Calculated properties

We ran PET-OMat-S (machine-learned potential) on L12 Pd₃V (+3% [001] uniaxial strain) and found that its E_strain is 6.125 meV atom⁻¹ and its uniaxial stress (+ tensile, − compressive) is 4.566 GPa.

When SiSn [Cm] (-1% biaxial strain in the (001) plane) is calculated with r2SCAN meta-GGA, the E_strain is 2.401 meV atom⁻¹ and the direction-averaged in-plane stress σip (positive for tension) is -1.288 GPa.

We ran HSE06 hybrid DFT on InGaAlSb3 [Cm] (-3% uniaxial strain along [001]) and found that its E_strain is 4.768 meV atom⁻¹ and its uniaxial stress (+ tensile, − compressive) is -1.597 GPa.

We ran r2SCAN meta-GGA on CuAuInAlTe4 [I-4] (+0.8% biaxial strain in the (110) plane) and found that its E_strain is 1.111 meV atom⁻¹ and its direction-averaged in-plane stress σip (positive for tension) is 0.732 GPa.

We ran MEAM (force field) on Fe5CoNi2 [I4/mmm] (+2% biaxial strain in the (001) plane) and found that its E_strain is 4.223 meV atom⁻¹ and its direction-averaged in-plane stress σip (positive for tension) is 2.486 GPa.

When ZrPtSi [Pnma] (+1% uniaxial strain along [001]) is calculated with DFT (PBEsol), the E_strain is 1.460 meV atom⁻¹ and the uniaxial stress (+ tensile, − compressive) is 2.905 GPa.

When AgRbBr₃ [I4/m] (+1% [100] uniaxial strain) is calculated with PET-MAD-S 1.6 (machine-learned potential) (remark: doubtful), the E_strain is 0.029 meV atom⁻¹ and the uniaxial stress (+ tensile, − compressive) is 0.081 GPa.

We ran SevenNet-l3i5 (machine-learned potential) on CoHf₄Zr [P4/mmm] (+2.4% axial strain along [001] at fixed cross-section) and found that its E_strain is 4.870 meV atom⁻¹ and its uniaxial stress (+ tensile, − compressive) is 3.068 GPa.

When MAX-phase GaV₂C (+1% (0001) biaxial strain) is calculated with CHGNet 0.3.0 (machine-learned potential), the E_strain is 1.010 meV atom⁻¹ and the direction-averaged in-plane stress σip (positive for tension) is 1.256 GPa.

When hcp Fe [P6₃/mmc] (+1% [11̄00] uniaxial strain) is calculated with EAM (force field), the E_strain is 0.145 meV atom⁻¹ and the uniaxial stress (+ tensile, − compressive) is 0.419 GPa.

We ran DFT (PBEsol) on AuKPSe₃ [C2/m] (-1.2% [100] uniaxial strain) and found that its E_strain is 0.321 meV atom⁻¹ and its uniaxial stress (+ tensile, − compressive) is -0.293 GPa.

When Ga2B2P3Sb [R3m] (+4.5% biaxial strain in the (0001) plane) is calculated with DFT (PBEsol), the E_strain is 45.48 meV atom⁻¹ and the direction-averaged in-plane stress σip (positive for tension) is 8.642 GPa.

We ran EAM (force field) on WTa₈ [I4/mmm] (applied [100]–[001] shear of +1.8%) and found that its E_strain is 1.612 meV atom⁻¹ and its stress in shear is 1.621 GPa.

When tetradymite Bi₂Te₂S (applied [11̄00]–[0001] shear of +6.75%) is calculated with rev-vdW-DF2, the E_strain is 6.528 meV atom⁻¹ and the stress in shear is 0.742 GPa.

When Pt₃Ta [Pm3̄m] (biaxially strained by +2% in the (110) plane, cell otherwise fixed) is calculated with SevenNet-0 (machine-learned potential), the E_strain is 21.48 meV atom⁻¹ and the direction-averaged in-plane stress σip (positive for tension) is 10.30 GPa.

We ran PET-OMAD-S (machine-learned potential) on α-NiS (-1.5% (0001) biaxial strain) and found that its E_strain is 1.958 meV atom⁻¹ and its direction-averaged in-plane stress σip (positive for tension) is -1.964 GPa.

We ran r2SCAN meta-GGA on Cd₂PbK₂Te₄ [C2/m] (+2% axial strain along [100] at fixed cross-section) and found that its E_strain is 1.583 meV atom⁻¹ and its uniaxial stress (+ tensile, − compressive) is 0.791 GPa.

We ran BEEF-vdW on RhTa₅ [Cmmm] (+2% [100] uniaxial strain) and found that its E_strain is 2.913 meV atom⁻¹ and its uniaxial stress (+ tensile, − compressive) is 2.846 GPa.

When Ga2AsSb [R3m] (+2% biaxial strain in the (10-10) plane, other dimensions held) is calculated with MACE-MPA-0 (machine-learned potential), the E_strain is 7.832 meV atom⁻¹ and the direction-averaged in-plane stress σip (positive for tension) is 2.243 GPa.

When Ga4Al3P3Sb4 [R3m] (+1.6% biaxial strain in the (0001) plane, other dimensions held) is calculated with r2SCAN meta-GGA, the E_strain is 5.899 meV atom⁻¹ and the direction-averaged in-plane stress σip (positive for tension) is 2.336 GPa.

We ran DFT (PBEsol) on double perovskite NbLaCa₂O₆ (+0.5% [001] uniaxial strain) and found that its E_strain is 0.100 meV atom⁻¹ and its uniaxial stress (+ tensile, − compressive) is 0.594 GPa.

When an isolated sheet of SnZrSSe₃ (in-plane uniaxial ε = -1%, ⊥ shortest lattice translation) is calculated with r2SCAN meta-GGA, the E_strain is 0.408 meV atom⁻¹ and the in-plane uniaxial stress (+ tensile, − compressive) is -0.341 N/m.

We ran PET-OMAD-S (machine-learned potential) on L11 CuPt [R3̄m] (+0.8% (101̄0) biaxial strain) and found that its E_strain is 1.761 meV atom⁻¹ and its direction-averaged in-plane stress σip (positive for tension) is 2.588 GPa.

We ran rigid-ion Morse (force field) on calcium ferrite-type Al₂CaO₄ [Pnma] (+3% (001) biaxial strain) and found that its E_strain is 17.67 meV atom⁻¹ and its direction-averaged in-plane stress σip (positive for tension) is 9.539 GPa.

We ran MACE-MPA-0+D3(BJ) (machine-learned potential) on CdKRbO₂ [I4mm] (+3% (001) biaxial strain) and found that its E_strain is 5.364 meV atom⁻¹ and its direction-averaged in-plane stress σip (positive for tension) is 1.128 GPa.

We ran PET-OMAD-S (machine-learned potential) on Ta2Au3 [I4/mmm] (+1% uniaxial strain along [100]) and found that its E_strain is 0.502 meV atom⁻¹ and its uniaxial stress (+ tensile, − compressive) is 1.024 GPa.

When GaAl₃Ir₂Zr₂ [Cm] (biaxially strained by +3% in the (010) plane, cell otherwise fixed) is calculated with PET-OMat-S (machine-learned potential), the E_strain is 26.47 meV atom⁻¹ and the direction-averaged in-plane stress σip (positive for tension) is 7.582 GPa.

We ran PET-OMAD-S (machine-learned potential) on Rb2AgTlF6 [C2/m] (+2% uniaxial strain along [100]) and found that its E_strain is 0.592 meV atom⁻¹ and its uniaxial stress (+ tensile, − compressive) is 0.537 GPa.

When Sn₄Pd [Ccce] (+1% [100] uniaxial strain) is calculated with DFT (PBEsol), the E_strain is 0.736 meV atom⁻¹ and the uniaxial stress (+ tensile, − compressive) is 0.941 GPa.

We ran r2SCAN meta-GGA on AgBa₂SbO₆ [I4/m] (+1.2% [001] uniaxial strain) and found that its E_strain is 0.493 meV atom⁻¹ and its uniaxial stress (+ tensile, − compressive) is 0.916 GPa.

When HgCd₅S₃TeSe₂ [Cm] (-2.4% (001) biaxial strain) is calculated with DFT (PBEsol), the E_strain is 7.015 meV atom⁻¹ and the direction-averaged in-plane stress σip (positive for tension) is -1.619 GPa.

When AuZnRbTe₂ [Cmme] (biaxially strained by +2.4% in the (010) plane, cell otherwise fixed) is calculated with r2SCAN meta-GGA, the E_strain is 4.716 meV atom⁻¹ and the direction-averaged in-plane stress σip (positive for tension) is 0.953 GPa.